Calculated properties

compound & functional & remark & Cd_Cu–V_Cu pair migration barrier [eV] \\
\hline
Cd diffusion in bulk fcc Cu & RPBE & the same calculation in r2SCAN missed its lab check & 0.70 \\